Simulation summary

HgSnAs2 [I-42d]
functional: r2SCAN+rVV10
shear modulus: 25 GPa
Young's modulus: 66 GPa

LiMnAg [P4/nmm]
functional: r²SCAN
density: 5.86 g/cm³
cohesive energy: 2.59 eV/atom
states at Fermi level: 0.482 per eV per atom

Rb₆CaF₈ [Fm3̄m]
functional: r2SCAN, at 300 K with vibrations
volume at 300 K with vibrations by r2SCAN: 23.62 Å³ per atom

scheelite-type NaSmW₂O₈ [I4̄]
functional: r²SCAN
highest vibration at Γ, without the longitudinal shift: 929 cm⁻¹
strongest Raman line between 120 and 400 cm⁻¹: 335 cm⁻¹
scattering efficiency of the strongest Raman line between 120 and 400 cm⁻¹: 141.5 10⁻⁹ per cm and steradian
share of the strongest Raman line between 120 and 400 cm⁻¹ in the spectrum's area: 14 %
scattering efficiency of all the Raman lines between 120 and 400 cm⁻¹, longitudinal ones aside: 351.7 10⁻⁹ per cm and steradian

SrW₂O₆ [C2/m]
functional: derived from displacements and Berry phases for the dielectric response (r2SCAN+U)
lowest polar vibration: 115 cm⁻¹

Tl₂SiF₆ [P6₃mc]
functional: r2SCAN+rVV10
density: 6.62 g/cm³
energy above competing phases: -53 meV/atom
cohesive energy: 4.51 eV/atom
experimental value: Tl2SiF6 (Fm-3m): density = 5.72 g/cm³

SrSc₂S₄ [Pnma]
functional: an independent-particle absorption spectrum (r2SCAN+rVV10, shifted to HSE06's gap)
calculated height of the onset of absorption above the band gap: 0.61 eV
birefringence at 589 nm: 0.101
refractive index at 589 nm: 2.69

CoFe₂N₃ [Imm2]
functional: r²SCAN
volume: 11 Å³/atom

LiCdIn₂(101) surface [P4/mmm]
functional: r²SCAN
surface energy: 0.5 J/m2

NbGe₂(100) surface [Fddd]
functional: r²SCAN
work function: 4.5 eV

ordered Hf₀.₂₅Zr₀.₅Ti₀.₂₅Pt [Cm]
functional: r²SCAN
formation energy: -1.1 eV/atom

ordered CsSn₂.₅Si₁.₅B₈N₈F₁₂ [P1]
functional: HSE06
remark: without LO-TO splitting
highest zone-center phonon frequency: 1545 cm-1

CdTa₂O₆ [Pmn2₁]
functional: r2SCANh
formation energy: -2.7 eV/atom

Nb6SiSb [F4132]
functional: r²SCAN
net magnetic moment: 0.0 μB/atom

LiPtAl₂(111) surface [Fm3̄m], differently terminated
functional: PBEsol
surface energy: 1.3 J/m2

MgCd4O5 [C2/m]
functional: HSE06
volume: 12 Å³/atom